Calculated properties

At the r²SCAN level, AgAu4Zn5 in P4/mmm shows a states at the Fermi level of 0.23 per eV per atom.
At the r²SCAN level, FeV$_{4}$Ge$_{3}$ in I4/mcm shows a states at the Fermi level of 0.38 per eV per atom.